anatase TiO2 / GW (G₀W₀@PBE) / calculated minimum vertical band gap: 3.943 eV; vs observed: smallest direct gap = 3.5 eV (anatase)
B2AsBi in R3m, under uniaxial strain of +1% in the [11-20] direction / HSE06 hybrid DFT / calculated minimum vertical band gap: 0.739 eV
HgCu2SiSeS2Te in Cm / PBEsol+D3(BJ) / calculated minimum vertical band gap: 0.366 eV
Al3GaIn3Sb7 in R3m / HSE06 hybrid DFT / calculated minimum vertical band gap: 0.671 eV
SrRbCsH4 in Cmcm / HSE06 hybrid DFT / calculated minimum vertical band gap: 3.875 eV
PdCs2F3Br in Amm2, -2.25% biaxial strain parallel to (001), zero out-of-plane strain / HSE06 hybrid DFT / calculated minimum vertical band gap: 3.397 eV / strain energy Es: 4.891 meV/atom / average in-plane stress (tensile positive): -1.125 GPa
ZrGe5N8 in I-4 / HSE06 hybrid DFT / calculated minimum vertical band gap: 2.780 eV
SnSe2 in P21/c / SG4 / calculated minimum vertical band gap: 1.334 eV; vs observed: SnSe2 (CdI2 type, P-3m1): smallest direct gap = 1.62 eV (single crystal, 300 K, forbidden direct transitions, optical absorption edge)
PtS2 in P21/c / HSE06 hybrid DFT / calculated minimum vertical band gap: 2.545 eV
MgSr4S5 in I4/mmm / DD-PBE0 / calculated minimum vertical band gap: 3.633 eV
OsKRbO2F4 in Cm, under an applied pressure of 8 GPa / HSE06 hybrid DFT / calculated minimum vertical band gap: 3.192 eV
LiHfIrSi in F-43m / r²SCANh / calculated minimum vertical band gap: 3.166 eV
NbK3Se2Te2 in Fmm2 / r²SCAN+rVV10+SOC / calculated minimum vertical band gap: 1.396 eV
MgNa2Br2Cl2 in I4/mmm / DFT-LDA / calculated minimum vertical band gap: 3.928 eV
AlNaSe2 in I-42d, under uniaxial strain of -1.6% in the [110] direction / optB86b-vdW / calculated minimum vertical band gap: 2.705 eV
AlGa7Se5S3 in P3m1 / r²SCAN+D3(BJ) / calculated minimum vertical band gap: 1.735 eV